DFT results

We ran DFT (r2SCAN) on a nanosheet of Bi2GeTe4 (+2% uniaxial strain along the shortest lattice vector, other dimensions fixed) and found that its mean electron mass is 0.11 m_e.